DFT results

hybrid DFT (HSE06) gives Hf₄RhIn in P4/mmm an average volume per atom of 20 Å³ per atom.
DFT (r2SCAN) gives Ti₃S₅Se in Cm a density of states N(E) averaged over approximately E_F ± 0.2 eV of 0.096 states/eV per atom.
mBEEF gives BaIrSnO₆ in P312 (on the lattice of BaIrGeO6) a magnetic moment of 0.3 Bohr magnetons per atom.
DFT (r2SCAN) predicts that LaFe₂Si in C2/m has an average volume per atom of 19 Å³ per atom.